{"compound": "BaSrZr2O6", "space_group": "Amm2, orthorhombic", "system": "-1.5% [010] uniaxial strain", "method": "DFT-LDA", "directional harmonic mean hole mass ⟨1/m_h*⟩⁻¹ [m0]": 1.305}
{"compound": "WGePbO6", "space_group": "P2, monoclinic", "system": "lattice fixed to that of ZrGePbO6", "method": "DFT (PBEsol)", "remark": "doubtful", "directional harmonic mean hole mass ⟨1/m_h*⟩⁻¹ [m0]": 1.887}
{"compound": "wurtzite MgTe", "space_group": "P63mc", "system": "-1% biaxial strain in the (0001) plane", "method": "revPBE", "directional harmonic mean hole mass ⟨1/m_h*⟩⁻¹ [m0]": 0.530, "strain-induced change in total energy [meV atom⁻¹]": 0.565, "mean biaxial stress (tension positive) [GPa]": -0.541}
{"compound": "PbHfO2S", "space_group": "P4/mmm, tetragonal", "system": "12 GPa", "method": "DFT (r2SCAN)", "remark": "doubtful", "directional harmonic mean hole mass ⟨1/m_h*⟩⁻¹ [m0]": 0.188}
{"compound": "KLaZr2O6", "space_group": "Pmm2, orthorhombic", "method": "DFT-LDA", "remark": "doubtful", "directional harmonic mean hole mass ⟨1/m_h*⟩⁻¹ [m0]": 1.985}
{"compound": "Cd3S2Se", "space_group": "Cm, monoclinic", "method": "DFT (PBE)", "directional harmonic mean hole mass ⟨1/m_h*⟩⁻¹ [m0]": 0.271}
{"compound": "yttrium niobate", "space_group": "P-4m2, tetragonal", "method": "AM05", "directional harmonic mean hole mass ⟨1/m_h*⟩⁻¹ [m0]": 1.386}
{"compound": "Hf3Ti3N4O6", "space_group": "Cm, monoclinic", "system": "under biaxial strain of +1.2% in the (001) plane", "method": "DFT (PBEsol)", "remark": "doubtful", "directional harmonic mean hole mass ⟨1/m_h*⟩⁻¹ [m0]": 1.694}